According to DFT (PBEsol), Mn substituting for Al at the Σ7 (321)[-111] symmetric tilt grain boundary in CsCl-type NiAl (1.09 solute atoms per nm²) (remark: not checked against measurements) has an E_seg (best site, relative to the matching site in bulk NiAl, negative if bound) of -0.10 eV.